DFT results

When HfS2 (R-3m) is calculated with r²SCAN, the zero-frequency permittivity ε(0) used in polaron modelling is 22.2.